- ordered Hf₀.₅Zr₀.₅O₂ [#7], substitutional Mg on the Hf site paired with substitutional W on the Hf site, polar orthorhombic phase, Hf and Zr in alternate (001) planes, charge -2, spin 1, about C1 symmetry, nucleus: Zr with 7 O at 2.07 to 2.31 Å, 3.4 Å from the atom with the most spin: HSE (remark: hardly checked against measurements for such a metal; the isotropic part lacks core polarization) ⁹¹Zr anisotropic hyperfine coupling constant b (A∥ = a + 2b) -0.50 MHz
- monoclinic ZrO2 [P21/c], Pt on Zr's site, charge +2, spin 1, about C1 symmetry, nucleus: Zr with 7 O at 2.06 to 2.26 Å, 4.33 Å from the atom with the most spin: r2SCAN on HSE06 geometries (remark: hardly checked against measurements for such a metal; a lower, rearranged state exists; the isotropic part lacks core polarization; in a test radical the isotropic part was over 25% off the all-electron value) ⁹¹Zr anisotropic hyperfine coupling constant b (A∥ = a + 2b) -1.07 MHz